{"formula": "orthorhombic Co5 Ir1 Mo1 Ta1", "sg": "Amm2, No. 38", "case": "biaxially strained by +2% in the (001) plane", "xc": "PBE", "largest Ir–ligand distance in the first coordination shell [angstrom]": 2.700, "perpendicular strain ε⊥ along the (001) normal [%]": -1.389}